{"compound": "CH4NaO7P2Sm", "space_group": "P21/c", "method": "r2SCAN+rVV10 shifted to the HSE06 gap", "remark": "4f levels left out", "threshold energy for direct absorption of 1 per micrometer [eV]": 7.63, "calculated absorption edge offset above Eg [eV]": 0.36, "threshold energy for direct absorption of 10 per micrometer [eV]": 8.17, "optical absorption coefficient for vertical transitions at a wavelength of 589 nm [per μm]": 0.00, "maximum theoretical PV efficiency for a 0.5-micrometer-thick absorber (direct absorption only) [%]": 0.0}
{"compound": "K2PuF6", "space_group": "Immm", "method": "r2SCAN shifted to the HSE06 gap", "threshold energy for direct absorption of 1 per micrometer [eV]": 4.18, "calculated absorption edge offset above Eg [eV]": 0.54, "threshold energy for direct absorption of 10 per micrometer [eV]": 6.59, "optical absorption coefficient for vertical transitions at a wavelength of 589 nm [per μm]": 0.00, "maximum theoretical PV efficiency for a 0.5-micrometer-thick absorber (direct absorption only) [%]": 0.0}
{"compound": "Ca2ZnO3", "space_group": "Immm", "method": "r2SCAN shifted to the HSE06 gap", "threshold energy for direct absorption of 1 per micrometer [eV]": 4.77, "calculated absorption edge offset above Eg [eV]": 0.32, "threshold energy for direct absorption of 10 per micrometer [eV]": 5.40, "optical absorption coefficient for vertical transitions at a wavelength of 589 nm [per μm]": 0.00, "maximum theoretical PV efficiency for a 0.5-micrometer-thick absorber (direct absorption only) [%]": 0.0}
{"compound": "K2Tl3InBr6", "space_group": "C2/m", "method": "r2SCAN+rVV10 shifted to the HSE06 gap", "threshold energy for direct absorption of 1 per micrometer [eV]": 2.82, "calculated absorption edge offset above Eg [eV]": 0.01, "threshold energy for direct absorption of 10 per micrometer [eV]": 3.69, "optical absorption coefficient for vertical transitions at a wavelength of 589 nm [per μm]": 0.00, "maximum theoretical PV efficiency for a 0.5-micrometer-thick absorber (direct absorption only) [%]": 6.7}
{"compound": "FeAl2Cl8", "space_group": "C2/m", "method": "r2SCAN+U+rVV10 shifted to the HSE06 gap", "threshold energy for direct absorption of 1 per micrometer [eV]": 4.62, "calculated absorption edge offset above Eg [eV]": 0.57, "threshold energy for direct absorption of 10 per micrometer [eV]": 5.42, "optical absorption coefficient for vertical transitions at a wavelength of 589 nm [per μm]": 0.00, "maximum theoretical PV efficiency for a 0.5-micrometer-thick absorber (direct absorption only) [%]": 0.0}
{"compound": "C6H6BrCuNO4", "space_group": "P21/c", "method": "r2SCAN+rVV10 shifted to the HSE06 gap", "threshold energy for direct absorption of 1 per micrometer [eV]": 3.50, "calculated absorption edge offset above Eg [eV]": 0.11, "threshold energy for direct absorption of 10 per micrometer [eV]": 4.62, "optical absorption coefficient for vertical transitions at a wavelength of 589 nm [per μm]": 0.00, "maximum theoretical PV efficiency for a 0.5-micrometer-thick absorber (direct absorption only) [%]": 0.8}
{"compound": "LaZnFeSnO6", "space_group": "Pc", "method": "r2SCAN+U shifted to the HSE06 gap", "threshold energy for direct absorption of 1 per micrometer [eV]": 3.97, "calculated absorption edge offset above Eg [eV]": 0.04, "threshold energy for direct absorption of 10 per micrometer [eV]": 4.30, "optical absorption coefficient for vertical transitions at a wavelength of 589 nm [per μm]": 0.00, "maximum theoretical PV efficiency for a 0.5-micrometer-thick absorber (direct absorption only) [%]": 0.0}
{"compound": "CsK5F6", "space_group": "C2/m", "method": "r2SCAN shifted to the HSE06 gap", "threshold energy for direct absorption of 1 per micrometer [eV]": 7.98, "calculated absorption edge offset above Eg [eV]": 0.09, "threshold energy for direct absorption of 10 per micrometer [eV]": 8.86, "optical absorption coefficient for vertical transitions at a wavelength of 589 nm [per μm]": 0.00, "maximum theoretical PV efficiency for a 0.5-micrometer-thick absorber (direct absorption only) [%]": 0.0}
{"compound": "Fr2ScF5", "space_group": "P4/mmm", "method": "r2SCAN shifted to the HSE06 gap", "threshold energy for direct absorption of 1 per micrometer [eV]": 7.99, "calculated absorption edge offset above Eg [eV]": 0.22, "threshold energy for direct absorption of 10 per micrometer [eV]": 8.71, "optical absorption coefficient for vertical transitions at a wavelength of 589 nm [per μm]": 0.00, "maximum theoretical PV efficiency for a 0.5-micrometer-thick absorber (direct absorption only) [%]": 0.0}
{"compound": "CaMg30ZnO32", "space_group": "P4/mmm", "method": "r2SCAN shifted to the HSE06 gap", "threshold energy for direct absorption of 1 per micrometer [eV]": 6.36, "calculated absorption edge offset above Eg [eV]": 0.17, "threshold energy for direct absorption of 10 per micrometer [eV]": 6.86, "optical absorption coefficient for vertical transitions at a wavelength of 589 nm [per μm]": 0.00, "maximum theoretical PV efficiency for a 0.5-micrometer-thick absorber (direct absorption only) [%]": 0.0}
{"compound": "Ba3SrMg4F16", "space_group": "Cm", "method": "r2SCAN shifted to the HSE06 gap", "threshold energy for direct absorption of 1 per micrometer [eV]": 9.28, "calculated absorption edge offset above Eg [eV]": 0.16, "threshold energy for direct absorption of 10 per micrometer [eV]": 9.95, "optical absorption coefficient for vertical transitions at a wavelength of 589 nm [per μm]": 0.00, "maximum theoretical PV efficiency for a 0.5-micrometer-thick absorber (direct absorption only) [%]": 0.0}
{"compound": "AgZnCrF6", "space_group": "P-31c", "method": "r2SCAN+U shifted to the HSE06 gap", "threshold energy for direct absorption of 1 per micrometer [eV]": 4.90, "calculated absorption edge offset above Eg [eV]": 0.26, "threshold energy for direct absorption of 10 per micrometer [eV]": 4.98, "optical absorption coefficient for vertical transitions at a wavelength of 589 nm [per μm]": 0.00, "maximum theoretical PV efficiency for a 0.5-micrometer-thick absorber (direct absorption only) [%]": 0.0}
{"compound": "Tl2Ni3F8", "space_group": "C2/m", "method": "r2SCAN+U shifted to the HSE06 gap", "threshold energy for direct absorption of 1 per micrometer [eV]": 4.97, "calculated absorption edge offset above Eg [eV]": 0.26, "threshold energy for direct absorption of 10 per micrometer [eV]": 5.30, "optical absorption coefficient for vertical transitions at a wavelength of 589 nm [per μm]": 0.00, "maximum theoretical PV efficiency for a 0.5-micrometer-thick absorber (direct absorption only) [%]": 0.0}
{"compound": "Cs3CaGe2Br9", "space_group": "P-3m1", "method": "r2SCAN+rVV10 shifted to the HSE06 gap", "threshold energy for direct absorption of 1 per micrometer [eV]": 2.90, "calculated absorption edge offset above Eg [eV]": 0.10, "threshold energy for direct absorption of 10 per micrometer [eV]": 3.21, "optical absorption coefficient for vertical transitions at a wavelength of 589 nm [per μm]": 0.00, "maximum theoretical PV efficiency for a 0.5-micrometer-thick absorber (direct absorption only) [%]": 5.8}
{"compound": "Cs2Pu3O8(TeO3)2", "space_group": "P-1", "method": "r2SCAN shifted to the HSE06 gap", "threshold energy for direct absorption of 1 per micrometer [eV]": 2.83, "calculated absorption edge offset above Eg [eV]": 0.03, "threshold energy for direct absorption of 10 per micrometer [eV]": 3.65, "optical absorption coefficient for vertical transitions at a wavelength of 589 nm [per μm]": 0.00, "maximum theoretical PV efficiency for a 0.5-micrometer-thick absorber (direct absorption only) [%]": 6.3}
{"compound": "Ra2CuV2F12", "space_group": "P1", "method": "r2SCAN+U shifted to the HSE06 gap", "threshold energy for direct absorption of 1 per micrometer [eV]": 3.37, "calculated absorption edge offset above Eg [eV]": 0.01, "threshold energy for direct absorption of 10 per micrometer [eV]": 3.49, "optical absorption coefficient for vertical transitions at a wavelength of 589 nm [per μm]": 0.00, "maximum theoretical PV efficiency for a 0.5-micrometer-thick absorber (direct absorption only) [%]": 1.3}
{"compound": "FrF3", "space_group": "P212121", "method": "r2SCAN shifted to the HSE06 gap", "threshold energy for direct absorption of 1 per micrometer [eV]": 4.22, "calculated absorption edge offset above Eg [eV]": 0.03, "threshold energy for direct absorption of 10 per micrometer [eV]": 4.30, "optical absorption coefficient for vertical transitions at a wavelength of 589 nm [per μm]": 0.00, "maximum theoretical PV efficiency for a 0.5-micrometer-thick absorber (direct absorption only) [%]": 0.0}
{"compound": "K3LiPd2O6", "space_group": "C2/m", "method": "r2SCAN shifted to the HSE06 gap", "threshold energy for direct absorption of 1 per micrometer [eV]": 3.09, "calculated absorption edge offset above Eg [eV]": 0.12, "threshold energy for direct absorption of 10 per micrometer [eV]": 3.23, "optical absorption coefficient for vertical transitions at a wavelength of 589 nm [per μm]": 0.00, "maximum theoretical PV efficiency for a 0.5-micrometer-thick absorber (direct absorption only) [%]": 3.3}
{"compound": "KIn3Cl6", "space_group": "P21/c", "method": "r2SCAN+rVV10 shifted to the HSE06 gap", "threshold energy for direct absorption of 1 per micrometer [eV]": 3.66, "calculated absorption edge offset above Eg [eV]": 0.12, "threshold energy for direct absorption of 10 per micrometer [eV]": 3.75, "optical absorption coefficient for vertical transitions at a wavelength of 589 nm [per μm]": 0.00, "maximum theoretical PV efficiency for a 0.5-micrometer-thick absorber (direct absorption only) [%]": 0.7}
{"compound": "CuAlSe2", "space_group": "P42/m", "method": "r2SCAN+rVV10 shifted to the HSE06 gap", "threshold energy for direct absorption of 1 per micrometer [eV]": 3.92, "calculated absorption edge offset above Eg [eV]": 0.53, "threshold energy for direct absorption of 10 per micrometer [eV]": 4.20, "optical absorption coefficient for vertical transitions at a wavelength of 589 nm [per μm]": 0.00, "maximum theoretical PV efficiency for a 0.5-micrometer-thick absorber (direct absorption only) [%]": 0.1}
{"compound": "Tl2Sn(BO3)2", "space_group": "R-3m", "method": "r2SCAN+rVV10 shifted to the HSE06 gap", "threshold energy for direct absorption of 1 per micrometer [eV]": 5.32, "calculated absorption edge offset above Eg [eV]": 0.66, "threshold energy for direct absorption of 10 per micrometer [eV]": 5.36, "optical absorption coefficient for vertical transitions at a wavelength of 589 nm [per μm]": 0.00, "maximum theoretical PV efficiency for a 0.5-micrometer-thick absorber (direct absorption only) [%]": 0.0}
{"compound": "Na4P2S6", "space_group": "C2/m", "method": "r2SCAN shifted to the HSE06 gap", "threshold energy for direct absorption of 1 per micrometer [eV]": 4.45, "calculated absorption edge offset above Eg [eV]": 0.60, "threshold energy for direct absorption of 10 per micrometer [eV]": 4.72, "optical absorption coefficient for vertical transitions at a wavelength of 589 nm [per μm]": 0.00, "maximum theoretical PV efficiency for a 0.5-micrometer-thick absorber (direct absorption only) [%]": 0.0}
{"compound": "CsAsF4", "space_group": "P21", "method": "r2SCAN shifted to the HSE06 gap", "threshold energy for direct absorption of 1 per micrometer [eV]": 6.24, "calculated absorption edge offset above Eg [eV]": 0.01, "threshold energy for direct absorption of 10 per micrometer [eV]": 6.27, "optical absorption coefficient for vertical transitions at a wavelength of 589 nm [per μm]": 0.00, "maximum theoretical PV efficiency for a 0.5-micrometer-thick absorber (direct absorption only) [%]": 0.0}
{"compound": "RbBiO2", "space_group": "C2/c", "method": "r2SCAN shifted to the HSE06 gap", "threshold energy for direct absorption of 1 per micrometer [eV]": 3.74, "calculated absorption edge offset above Eg [eV]": 0.68, "threshold energy for direct absorption of 10 per micrometer [eV]": 4.24, "optical absorption coefficient for vertical transitions at a wavelength of 589 nm [per μm]": 0.00, "maximum theoretical PV efficiency for a 0.5-micrometer-thick absorber (direct absorption only) [%]": 1.3}